Computed values

According to SevenNet-0 (machine-learned potential), Mo4Co2NiPt in Pmm2 has a formation energy of -0.1 eV per atom. According to DFT-PBEsol, La2Pd4Pt2Al in C2/m, monoclinic has a formation energy of -0.9 eV per atom. According to DFT (r2SCAN), TaMo3Ir2Co2 in Fmm2, orthorhombic has a formation energy of -0.1 eV per atom. According to DFT-PBEsol, Sc2W2BC2 in P1 has a formation energy of -0.4 eV per atom. At the DFT (r2SCAN) level, CsBaTeF in P4/nmm, tetragonal shows a formation energy of -2.4 eV per atom. At the DFT (LDA) level, CuOF in Pna2_1, orthorhombic (remark: doubtful) shows a formation energy of -1.0 eV per atom. At the DFT-PBEsol level, In2GaAlP4 in P3m1, trigonal shows a formation energy of -0.3 eV per atom. As measured, CuAl (C2/m) has a formation enthalpy of -9.8 kcal/mol, or -0.212 eV/atom (298 K). At the DFT-PBEsol level, CuAl in P-6m2, hexagonal shows a formation energy of 0.0 eV per atom. According to SG4, Hf2Ti2N in Cmmm has a formation energy of -0.8 eV per atom. According to DFT-PBE, SrHoNi4C7 in P63mc has a formation energy of 0.5 eV per atom. According to SCAN, Rb3VCO8 in Cm, monoclinic (remark: doubtful: it includes the strain energy of another functional's geometry) has a formation energy of -1.8 eV per atom. In experiments on Sb2Te3 (R-3m), the formation enthalpy is -13.9 kcal/mol (298 K, EMF). At the PET-OMAD-S (machine-learned potential) level, Sb2Te3 in Fmm2 (remark: doubtful: it includes the strain energy of another functional's geometry) shows a formation energy of -0.1 eV per atom. According to optPBE-vdW, Pt2Cu7 in Immm, orthorhombic (remark: doubtful: it includes the strain energy of another functional's geometry) has a formation energy of 0.0 eV per atom. At the DFT (LDA) level, In2CuMnS4 in Amm2, orthorhombic shows a formation energy of -0.5 eV per atom. According to MACE-MPA-0 (machine-learned potential), Cu4P6N12O in I-43m, cubic has a formation energy of -0.3 eV per atom. According to DFT (r2SCAN), Ca2TiO4 in P4_122, tetragonal has a formation energy of -3.4 eV per atom. At the rev-vdW-DF2 level, Mn2CrSe6 in C2/m, monoclinic shows a formation energy of -0.5 eV per atom. At the r²SCAN+rVV10 level, TiPdAu in I4mm, tetragonal (remark: doubtful: it includes the strain energy of another functional's geometry) shows a formation energy of -0.6 eV per atom. According to PET-OMAD-S (machine-learned potential), Mo2Ru3 in P3m1, trigonal has a formation energy of 0.1 eV per atom. At the r²SCAN+SOC level, Pb2SeTe in Imma (remark: doubtful: it includes the strain energy of another functional's geometry) shows a formation energy of -0.5 eV per atom. According to DFT-PBEsol, Fr3HI2 in P-3m1, trigonal has a formation energy of -1.1 eV per atom. According to RPA@r²SCAN, Nb5V2 in R-3m has a formation energy of 0.0 eV per atom. According to DFT-PBEsol, Cu4PbSiS4Se2 in Cm, monoclinic has a formation energy of -0.3 eV per atom. According to DFT-PBEsol, RbAsBr4 in C2, monoclinic has a formation energy of -1.0 eV per atom.